Simulation summary

formula	symmetry	system	method	remark	result
molybdenum trioxide-II	P2₁/m	nickel dopant on a molybdenum site	DD-RSH-CAM	further charges may be stable	zero-phonon transition energy for electron capture by the q = 0 defect 2.43 eV; Franck–Condon shift for electron capture at charge 0 1.70 eV; mean phonon energy of the q → q − 1 electron-capture transition with q = 0 121 meV; classical barrier for nonradiative electron capture in the 0 charge state 0.08 eV
Ba2MgAs2	Cmc21	La on Ba's site, site 4a at 0 0.04 0, in the growth that favours it most	r2SCAN+rVV10 with HSE06 band edges	-	formation energy in the +1 charge state with the Fermi level at the valence band maximum -0.92 eV; formation energy in the 0 charge state with the Fermi level at the valence band maximum 0.51 eV
Ba₂(BO₃)Br	P3̄m1	oxygen vacancy	r2SCAN with HSE06 band edges	further charges may be stable	double donor level (+/2+) above Ev 2.62 eV; double donor level (+/2+) below Ec 2.26 eV; donor level (0/+) above Ev 3.27 eV; donor level (0/+) below Ec 1.61 eV
HZO	Pc	defect pair of the oxygen self-interstitial and the oxygen self-interstitial, an ordered alloy	HSE	O_i–O_i(-4) may not be converged	binding energy Eb (EF = Ev + Eg/2, > 0 is attractive) 0.63 eV; binding energy Eb (n-type limit, EF = Ec, > 0 is attractive) 0.63 eV